At the LAK on r2SCAN geometries level, InGaZnO4 (R3m) with Se on 6.25% of the O sites (3.1×10²¹ cm⁻³) (crystal with Ga and Zn in separate layers, periodic array of neutral dopants, site beside 1 Ga and 3 Zn, at the undoped r2SCAN lattice, site symmetry 3m, no spin-orbit coupling) (remark: not checked against measurements; another form is close in energy, and other methods may prefer it; the valence band edge is ill-defined) shows a calculated mean energy of the second-lowest impurity band in the gap (above the valence band edge) of 0.44 eV, a calculated bottom of the second-lowest impurity band in the gap (above the valence band edge) of 0.19 eV, a calculated top of the second-lowest impurity band in the gap (above the valence band edge) of 0.65 eV, a filling of the second-lowest impurity band in the gap of 100 %, a share on Se of the second-lowest impurity band in the gap of 33 % and a share on Se's neighbors of the second-lowest impurity band in the gap of 27 %.